First-principles data

MgFeGaO4 in Imma, neutral O vacancy
functional: r2SCAN+U
ΔM_tot per vacancy: 2 μB

Ca2MgMoO6 in P21/c, neutral O vacancy
functional: r2SCAN
remark: unsure
ΔM_tot per vacancy: 0.00 μB

ZrCoSn in P-62m, neutral Zr vacancy
functional: r2SCAN
ΔM_tot per vacancy: 0.00 μB

trititanium pentoxide in C2/m, neutral vacancy on the O sublattice (V_O)
functional: r2SCAN+U
ΔM_tot per vacancy: 0.00 μB